Calculated properties

Compound & Case & Theory & EA [eV] \\
\hline
(331)-oriented α-calcium fluoride surface & terminated by F over Ca, from the bulk band edges & HSE06 hybrid DFT & -0.5 \\